Computed values

Crystal	System	Functional	Remark	Mean bond length ⟨r⟩ of the stretching bonds [angstrom]
amorphous SiO₂ with a surface OH density of 4.1 nm⁻²	band of the Si-O stretch of OH bonded to Si (mixed with the motion of the slab's own bonds; bend of OH bonded to Si; 5 modes per cell) at the reacting site before the step O-H* + HfCl4 → O-HfCl3* + HCl, 1.5 nm² surface cell	DFT-PBEsol	one small patch, and a learned potential made the glass	1.628